DFT results

Task: estimate the DFT-PBEsol result for substitutional Re (Re_C) in diamond (C) (q = +1, spin state 2S = 2) (remark: from a small supercell, whose images affect the defect strongly).
Answer: Re self-force constant (same in all directions) 50.2 eV/Å²